DFT results

crystal; symmetry; case; theory; result
monoclinic Ge1 Mo1 Si5 W2; Cm; -; r²SCAN; "lattice parameter a 12.06 Å; cell parameter along the b axis 4.569 Å; c 4.549 Å; density 9.122 g/cc; average nearest-neighbor distance 2.589 Å; cell angle beta (conventional cell) 100.6 degrees"
trigonal Ga2 In1 N3; P3m1; -; mBJ; direction-averaged hole mass m_h (harmonic mean) 0.502 m0
O3-NaCoO2; R-3m; +1% uniaxial strain along [1-100]; HSE; calculated electronic band gap 4.00 eV
W4SeS7; Cm; -; optB88-vdW; direction-averaged hole mass m_h (harmonic mean) 0.693 m0